When C$_{12}$H$_{14}$I$_2$N$_2$ (space group No. 14) is calculated with r2SCAN+rVV10, the formation energy is -0.07 eV per atom.
We ran r²SCAN on BaPdO$_2$ (space group No. 63) and found that its formation energy is -1.79 eV per atom.
We ran r2SCAN+rVV10 on wurtzite HgTe (space group P63mc) and found that its formation energy is -0.15 eV per atom. When HgTe (F-43m) is measured, the formation enthalpy is -7.6 kcal/mol, or -0.165 eV/atom (298 K).
We ran r²SCAN on Zr6As2N (space group C2/m) and found that its formation energy is -1.15 eV per atom.
We ran r2SCAN+rVV10 on Ca$_3$PtSn$_3$Bi$_2$ (space group No. 189) and found that its formation energy is -0.70 eV per atom.
When AuPbSb (space group P63mc) is calculated with r2SCAN+rVV10, the formation energy is -0.07 eV per atom.
We ran r²SCAN on PtAu$_4$ (space group No. 87) and found that its formation energy is 0.02 eV per atom.
We ran r²SCAN on Ir$_2$MoAl (space group No. 123) and found that its formation energy is -0.68 eV per atom.
When SrCo$_4$Sb$_{12}$ (space group No. 204) is calculated with r²SCAN, the formation energy is -0.22 eV per atom.
When K$_5$CoO$_2$S (space group No. 123) is calculated with r2SCAN+rVV10, the formation energy is -1.25 eV per atom.
When YRh3Si7 (space group R-3c) is calculated with r²SCAN, the formation energy is -0.70 eV per atom.
We ran r2SCAN+rVV10 on trifluorophenylboronic acid (space group No. 2) and found that its formation energy is -0.83 eV per atom.